| formula | space group | theory | in-plane ρλ product [10⁻¹⁶ Ω m²] | c-axis resistivity–mean free path product [10⁻¹⁶ Ω m²] |
|---|---|---|---|---|
| Al | I4/mmm, tetragonal | AM05 | 5.139 | 5.055 |